Simulation summary

[transition-state theory on optB88-vdW//r2SCAN+rVV10] hydroxylated m-ZrO2(-111), bridging OH coverage 4.5 nm⁻², reaction [C4H9S]* + MoCl5 → Cl* + [C4H9S]MoCl4 at a full inhibitor layer of butanethiol (bound by BuSH + OH* → C4H9S* + H2O; 3.0 per nm²), 1.33 nm² cell, gas at 10 Pa (remark: not checked against measurements; in the adsorbed product the ligand only bridges to the surface; with estimated vibrations): Arrhenius activation energy of desorption of the gaseous product (400 °C) = 1.89 eV, log10 of the rate constant of desorption of the gaseous product in s⁻¹ (400 °C) = 5.5
[RPBE ΔSCF on r2SCAN+rVV10 geometries] clean Si-Co-Si trilayer-terminated CoSi2(111), Cl atom (bonded to Mo) of intact adsorbed MoO2Cl2, coverage 0.91 per nm² (remark: its lab check passed, but had no case like this; partly dissociated, with a bond stretched by over 18%): core-level Cl 2p3/2 binding energy (from the Fermi level, calibrated to one measured line) = 197.31 eV